Simulation summary

Task: estimate the r²SCAN+rVV10 result for N substituting for O (site 1 of 3) in B-Ta2O5 (C2/c) (10% N).
Answer: total spin magnetic moment of the cell 1 μB and maximum local spin moment 0.543 μB

Q: What does PBE give for a V_Ti⁰ center (site 1 of 4) in HfTi₄C₂N₃ (#8) (30-atom supercell, referenced to the pure elements)?
A: The energy of formation is 4.75 eV.

Task: estimate the LDA result for a free-standing 2D crystal of SnO (#62) (1L).
Answer: electron affinity χ 3.18 eV
In experiments on SnO (P4/nmm), the electron affinity is 3.8 eV (printed film about 4 nm thick, UPS).

Q: What does PBE give for the (010) surface of Ni2CuSn (Ama2) (9.2 Å film) (remark: doubtful: it includes the strain energy of another functional's geometry)?
A: The surface energy σ is 1.09 J/m².

Task: estimate the PBE result for GeSeS (#9).
Answer: conduction-band effective mass 0.37 m_e

Q: What does PBE+D3(BJ) give for a free-standing 2D crystal of CuSnO₂ (#99) (1L)?
A: The formation enthalpy is -0.74 eV atom⁻¹.

Q: What does LDA give for a (010)-oriented surface of CoCuAl₂ (#65) (14.0 Å thick layer)?
A: The DOS within ~0.2 eV of E_F is 0.709 states/eV per atom.

Task: estimate the MS2 result for TiVGe2Si2 (F222).
Answer: DOS within ~0.4 eV of E_F 0.365 states/eV per atom

Task: estimate the PBE result for LiMgPdHg (#216).
Answer: formation enthalpy -0.45 eV atom⁻¹

Task: estimate the PBEsol result for a (112̄0)-oriented surface of AlB₂P₃ (#156) (6.8 Å thick layer) (remark: doubtful: it includes the strain energy of another functional's geometry).
Answer: surface energy σ 1.03 J/m²

Q: What does PBE give for a free-standing 2D crystal of SnSb₂Te₄ (#166) (1L)?
A: The VBM depth below vacuum is 4.88 eV.

Q: What does PBE give for a (010)-oriented surface of SnGe₂Te₃ (#8) (4.2 Å thick layer)?
A: The VBM depth below vacuum is 4.49 eV.

Task: estimate the rVV10 result for a free-standing 2D crystal of CdSn₅O₆ (#25) (2 ML).
Answer: computed minimum direct band gap 0.592 eV

Task: estimate the rev-vdW-DF2 result for a free-standing 2D crystal of PbBr₂ (#64) (3 ML).
Answer: VBM depth below vacuum 7.02 eV

Task: estimate the r²SCAN+D3(BJ) result for ordered HfSnS₁.₅Te₀.₅Se₂ (#6).
Answer: volume 25.8 A^3/atom

Task: estimate the HSE06 result for a (112̄0)-oriented surface of ordered Cd₀.₅Hg₀.₅Te (#156) (9.2 Å thick layer).
Answer: computed minimum direct band gap 1.875 eV

Q: What does HSE06@PBE give for In2AlP3 (Imm2)?
A: The computed E_g is 2.13 eV.

Task: estimate the PBE+D3(BJ) result for a Hg_Ga center in GaAl₂N₃ (#156) (sublattice concentration 1/4).
Answer: total spin magnetic moment of the cell 1 μB and maximum local spin moment 0.323 μB

Q: What does PBEsol give for rock-salt TiN?
A: The cell parameter a is 4.204 angstrom, the density is 5.531 g/cm³, the average nearest-neighbor distance ⟨d_NN⟩ is 2.102 angstrom and the Ti–neighbour distance averaged over the 6 closest atoms is 2.102 angstrom.
As measured, it has a = 4.24 Å and a density of 5.43 g/cm³ (theoretical density).

Task: estimate the PBEsol result for rock-salt HfN (Fm-3m).
Answer: DOS within ~0.2 eV of E_F 0.314 states/eV per atom and average v_F 10.62 10⁵ m/s

Q: What does MACE-MPA-0 (machine-learned potential) give for a V_N⁰ center (site 1 of 3) in Hf₂Ti₆CN₇ (#139) (32-atom supercell, referenced to the pure elements)?
A: The energy of formation is 3.15 eV.

Q: What does r²SCAN give for a (001)-oriented surface of MnP-type PtGe (#62) (9.1 Å thick layer)?
A: The average nearest-neighbor distance ⟨d_NN⟩ is 2.484 angstrom, the height difference between the highest and lowest nuclei in the film is 8.378 angstrom and the smallest interatomic separation is 2.447 angstrom.

Task: estimate the PBEsol result for a Mo_Fe center in α-Fe (sublattice concentration 1/32) (remark: doubtful).
Answer: substitutional energy 0.06 eV

Q: What does PBE give for a (101̄0)-oriented surface of wurtzite InN (12.3 Å thick layer)?
A: The computed minimum direct band gap is 0.254 eV.
In the lab, bulk InN (P63mc) shows a band gap of 0.7 eV (approximate).